Be6 O1 S5 (P31m, #157), -0.8% equibiaxial strain in (0001) / DD-r2SCANH / calculated smallest valence-to-conduction band gap at the same k-point: 5.315 eV